Computed values

Formula  Symmetry  Method  Elastic stiffness coefficient c44 [GPa]  ν_H  Polycrystalline P-wave velocity [km/s]  Polycrystalline transverse sound velocity [km/s]  Θ_D (elastic) [K]
InAlWO6  P-31c, No. 163  MACE-MPA-0 (machine-learned potential)  64.45  0.294  6.181  3.341  492.6